- YBO3 (Pnma), element: O: r²SCAN, with a core hole average O 1s core-electron binding energy (CEBE) in the core-hole approach 528.95 eV, site-to-site spread in O 1s binding energy (max − min) 0.11 eV